First-principles data

alpha-Al2O3 [R-3c], C on O's site next to interstitial Cu, in its lowest form at each charge by DD-r²SCAN (remark: the supercell may bias an open shell's anisotropy; not checked against measurements) => P_min (q = 0), lowest principal value of the elastic dipole tensor Pij (P > 0 for expansion) 20.0 eV, second-largest principal component of the elastic dipole tensor for charge state 0 (positive if the defect expands the lattice) 24.0 eV, largest principal value of the elastic dipole tensor in charge state 0 (positive for lattice expansion) 35.6 eV
diamond-cubic Ge [Fd-3m], N on Ge's site next to Sn on Ge's site, in its lowest form at each charge by HSE06 => algebraically smallest eigenvalue of Pij, the elastic dipole tensor, in the +1 charge state with EF at the valence-band edge (positive if the crystal expands) -7.2 eV, intermediate principal double-force moment of the defect (elastic dipole, positive = expansive), charge +1, Fermi level at the top of the valence band -7.2 eV, largest principal value of the elastic dipole tensor in charge state +1 with the Fermi level at the VBM (positive for lattice expansion) -6.3 eV
zinc telluride, Al_Zn–Hᵢ complex, ground-state structure at each charge state q by r2SCAN (remark: not checked against measurements) => P_min (q = 0), lowest principal value of the elastic dipole tensor Pij (P > 0 for expansion) 0.3 eV, second-largest principal component of the elastic dipole tensor for charge state 0 (positive if the defect expands the lattice) 2.1 eV, largest principal value of the elastic dipole tensor in charge state 0 (positive for lattice expansion) 2.1 eV
4H-silicon carbide, vanadium substituting for silicon, ground-state structure at each charge state q by HSE06 (remark: not checked against measurements) => algebraically smallest eigenvalue of Pij, the elastic dipole tensor, in the +1 charge state with EF at the valence-band edge (positive if the crystal expands) -0.7 eV, intermediate principal double-force moment of the defect (elastic dipole, positive = expansive), charge +1, Fermi level at the top of the valence band 4.5 eV, largest principal value of the elastic dipole tensor in charge state +1 with the Fermi level at the VBM (positive for lattice expansion) 4.5 eV
silicon, In_Si–Se_Si complex, ground-state structure at each charge state q by r2SCAN => P_min (q = 0), lowest principal value of the elastic dipole tensor Pij (P > 0 for expansion) 5.5 eV, second-largest principal component of the elastic dipole tensor for charge state 0 (positive if the defect expands the lattice) 11.2 eV, largest principal value of the elastic dipole tensor in charge state 0 (positive for lattice expansion) 11.2 eV
disilicon dinitride oxide [Cmc2₁], N_O–O_N complex, ground-state structure at each charge state q by DD-r²SCAN (remark: the supercell may bias an open shell's anisotropy; not checked against measurements) => algebraically smallest eigenvalue of Pij, the elastic dipole tensor, in the +1 charge state with EF at the valence-band edge (positive if the crystal expands) -4.4 eV, intermediate principal double-force moment of the defect (elastic dipole, positive = expansive), charge +1, Fermi level at the top of the valence band -2.1 eV, largest principal value of the elastic dipole tensor in charge state +1 with the Fermi level at the VBM (positive for lattice expansion) 1.9 eV
HfO2 [Pca21], Sr on Hf's site next to a vacancy of O, in its lowest form at each charge by HSE06 (remark: the supercell may bias an open shell's anisotropy; not checked against measurements) => algebraically smallest eigenvalue of Pij, the elastic dipole tensor, in the -1 charge state with EF at the valence-band edge (positive if the crystal expands) 9.7 eV, intermediate principal double-force moment of the defect (elastic dipole, positive = expansive), charge -1, Fermi level at the top of the valence band 13.5 eV, largest principal value of the elastic dipole tensor in charge state -1 with the Fermi level at the VBM (positive for lattice expansion) 16.2 eV
monoclinic ZrO2 [P21/c], Nb on Zr's site next to Y on Zr's site, in its lowest form at each charge by DD-r²SCAN (remark: the supercell may bias an open shell's anisotropy; not checked against measurements) => algebraically smallest eigenvalue of Pij, the elastic dipole tensor, in the +1 charge state with EF at the valence-band edge (positive if the crystal expands) 1.1 eV, intermediate principal double-force moment of the defect (elastic dipole, positive = expansive), charge +1, Fermi level at the top of the valence band 3.4 eV, largest principal value of the elastic dipole tensor in charge state +1 with the Fermi level at the VBM (positive for lattice expansion) 5.0 eV
gallium nitride, Li_Ga–Zn_Ga complex, ground-state structure at each charge state q by r2SCAN (remark: the pair may not be bound; not checked against measurements) => algebraically smallest eigenvalue of Pij, the elastic dipole tensor, in the -2 charge state with EF at the valence-band edge (positive if the crystal expands) 1.0 eV, intermediate principal double-force moment of the defect (elastic dipole, positive = expansive), charge -2, Fermi level at the top of the valence band 3.4 eV, largest principal value of the elastic dipole tensor in charge state -2 with the Fermi level at the VBM (positive for lattice expansion) 7.4 eV
rutile germanium dioxide, As_Ge–Ga_Ge complex, ground-state structure at each charge state q by DD-r²SCAN (remark: not checked against measurements) => P_min (q = 0), lowest principal value of the elastic dipole tensor Pij (P > 0 for expansion) 2.1 eV, second-largest principal component of the elastic dipole tensor for charge state 0 (positive if the defect expands the lattice) 2.3 eV, largest principal value of the elastic dipole tensor in charge state 0 (positive for lattice expansion) 2.8 eV
wurtzite beryllium oxide [P6₃mc], point defect Hfᵢ, lowest-energy structure on the migration pathway by r2SCAN (remark: a rival form or path lies close; not checked against measurements) => algebraically smallest eigenvalue of Pij, the elastic dipole tensor, in the +2 charge state with EF at the valence-band edge (positive if the crystal expands) 29.5 eV, intermediate principal double-force moment of the defect (elastic dipole, positive = expansive), charge +2, Fermi level at the top of the valence band 31.9 eV, largest principal value of the elastic dipole tensor in charge state +2 with the Fermi level at the VBM (positive for lattice expansion) 43.4 eV
zircon-type hafnium silicate, B_Si–F_O complex, ground-state structure at each charge state q by HSE06 (remark: the supercell may bias an open shell's anisotropy; not checked against measurements) => algebraically smallest eigenvalue of Pij, the elastic dipole tensor, in the +1 charge state with EF at the valence-band edge (positive if the crystal expands) -6.8 eV, intermediate principal double-force moment of the defect (elastic dipole, positive = expansive), charge +1, Fermi level at the top of the valence band -6.2 eV, largest principal value of the elastic dipole tensor in charge state +1 with the Fermi level at the VBM (positive for lattice expansion) 3.8 eV
β-Si3N4 [P63/m], Ge on Si's site next to a vacancy of N, in its lowest form at each charge by DD-r²SCAN (remark: not checked against measurements) => algebraically smallest eigenvalue of Pij, the elastic dipole tensor, in the +1 charge state with EF at the valence-band edge (positive if the crystal expands) -9.0 eV, intermediate principal double-force moment of the defect (elastic dipole, positive = expansive), charge +1, Fermi level at the top of the valence band 0.9 eV, largest principal value of the elastic dipole tensor in charge state +1 with the Fermi level at the VBM (positive for lattice expansion) 15.6 eV
aluminum nitride, C_N–Mg_Al complex, ground-state structure at each charge state q by DD-r²SCAN (remark: not checked against measurements) => algebraically smallest eigenvalue of Pij, the elastic dipole tensor, in the -1 charge state with EF at the valence-band edge (positive if the crystal expands) 0.8 eV, intermediate principal double-force moment of the defect (elastic dipole, positive = expansive), charge -1, Fermi level at the top of the valence band 18.7 eV, largest principal value of the elastic dipole tensor in charge state -1 with the Fermi level at the VBM (positive for lattice expansion) 18.7 eV
zinc-blende InP [F-43m], Cd on In's site next to P on In's site, in its lowest form at each charge by DD-r²SCAN => algebraically smallest eigenvalue of Pij, the elastic dipole tensor, in the +1 charge state with EF at the valence-band edge (positive if the crystal expands) -7.4 eV, intermediate principal double-force moment of the defect (elastic dipole, positive = expansive), charge +1, Fermi level at the top of the valence band -6.9 eV, largest principal value of the elastic dipole tensor in charge state +1 with the Fermi level at the VBM (positive for lattice expansion) -6.5 eV
zinc-blende GaAs [F-43m], Se on As's site next to a vacancy of As, in the lowest form on its migration path by HSE06 (remark: the pair may not be bound; a rival form or path lies close; the same calculation in r2SCAN missed its lab check) => algebraically smallest eigenvalue of Pij, the elastic dipole tensor, in the +2 charge state with EF at the valence-band edge (positive if the crystal expands) -7.1 eV, intermediate principal double-force moment of the defect (elastic dipole, positive = expansive), charge +2, Fermi level at the top of the valence band 2.1 eV, largest principal value of the elastic dipole tensor in charge state +2 with the Fermi level at the VBM (positive for lattice expansion) 3.9 eV
alpha-quartz SiO2 [P3221], C on O's site next to C on O's site, in its lowest form at each charge by DD-r²SCAN (remark: the supercell may bias an open shell's anisotropy; depends on the cell's size; not checked against measurements) => algebraically smallest eigenvalue of Pij, the elastic dipole tensor, in the -1 charge state with EF at the valence-band edge (positive if the crystal expands) -8.6 eV, intermediate principal double-force moment of the defect (elastic dipole, positive = expansive), charge -1, Fermi level at the top of the valence band 0.6 eV, largest principal value of the elastic dipole tensor in charge state -1 with the Fermi level at the VBM (positive for lattice expansion) 3.9 eV
C [Fd-3m], Be on C's site next to interstitial H, in its lowest form at each charge by HSE06 => algebraically smallest eigenvalue of Pij, the elastic dipole tensor, in the -1 charge state with EF at the valence-band edge (positive if the crystal expands) 11.6 eV, intermediate principal double-force moment of the defect (elastic dipole, positive = expansive), charge -1, Fermi level at the top of the valence band 18.5 eV, largest principal value of the elastic dipole tensor in charge state -1 with the Fermi level at the VBM (positive for lattice expansion) 20.8 eV
rhombohedral AlLaO3, substitutional bismuth on the aluminum site, most stable geometry for each charge state by DD-r²SCAN (remark: rough, as the host's stress is far from linear; not checked against measurements) => P_min (q = 0), lowest principal value of the elastic dipole tensor Pij (P > 0 for expansion) 27.1 eV, second-largest principal component of the elastic dipole tensor for charge state 0 (positive if the defect expands the lattice) 46.8 eV, largest principal value of the elastic dipole tensor in charge state 0 (positive for lattice expansion) 46.8 eV
bixbyite scandium oxide, Mg_Sc–V_Sc complex, ground-state structure at each charge state q by r2SCAN (remark: the spin is unsure; not checked against measurements) => P_min (q = 0), lowest principal value of the elastic dipole tensor Pij (P > 0 for expansion) -5.9 eV, second-largest principal component of the elastic dipole tensor for charge state 0 (positive if the defect expands the lattice) 3.9 eV, largest principal value of the elastic dipole tensor in charge state 0 (positive for lattice expansion) 6.8 eV
zircon-type ZrSiO₄, Y_Zr–Hᵢ complex, ground-state structure at each charge state q by r2SCAN (remark: not checked against measurements) => P_min (q = 0), lowest principal value of the elastic dipole tensor Pij (P > 0 for expansion) 10.7 eV, second-largest principal component of the elastic dipole tensor for charge state 0 (positive if the defect expands the lattice) 12.4 eV, largest principal value of the elastic dipole tensor in charge state 0 (positive for lattice expansion) 17.0 eV
tetragonal rutile tin dioxide, N_O–Zn_Sn complex, ground-state structure at each charge state q by r2SCAN (remark: the supercell may bias an open shell's anisotropy; not checked against measurements) => P_min (q = 0), lowest principal value of the elastic dipole tensor Pij (P > 0 for expansion) -1.0 eV, second-largest principal component of the elastic dipole tensor for charge state 0 (positive if the defect expands the lattice) 5.2 eV, largest principal value of the elastic dipole tensor in charge state 0 (positive for lattice expansion) 10.7 eV
beta-gallium oxide [C2/m], Be_Ga–S_O complex, ground-state structure at each charge state q by HSE06 (remark: not checked against measurements) => algebraically smallest eigenvalue of Pij, the elastic dipole tensor, in the +3 charge state with EF at the valence-band edge (positive if the crystal expands) 1.6 eV, intermediate principal double-force moment of the defect (elastic dipole, positive = expansive), charge +3, Fermi level at the top of the valence band 10.2 eV, largest principal value of the elastic dipole tensor in charge state +3 with the Fermi level at the VBM (positive for lattice expansion) 28.6 eV
zinc-blende ZnSe [F-43m], Au on Zn's site, in its lowest form at each charge by HSE06 (remark: not checked against measurements) => P_min (q = 0), lowest principal value of the elastic dipole tensor Pij (P > 0 for expansion) -0.6 eV, second-largest principal component of the elastic dipole tensor for charge state 0 (positive if the defect expands the lattice) 3.4 eV, largest principal value of the elastic dipole tensor in charge state 0 (positive for lattice expansion) 3.4 eV